Simulation summary

pristine molybdenum (110) substrate, surface Mo atom (bonded to 10 Mo, and to O and N of the adsorbate; level with the adsorbate-free surface's top heavy atom) beside intact adsorbed NO, 0.89 nm⁻² coverage / r2SCAN ΔSCF on r2SCAN+rVV10 geometries / core-level Mo 3d5/2 binding energy (from the Fermi level, calibrated to one measured line) 228.05 eV / core-level Mo 3d5/2 binding-energy shift (relative to the substrate's own line) 0.15 eV / initial-state part of the Mo 3d5/2 shift (relative to the substrate's own line) 0.27 eV / final-state (screening) part of the Mo 3d5/2 shift (relative to the substrate's own line) -0.12 eV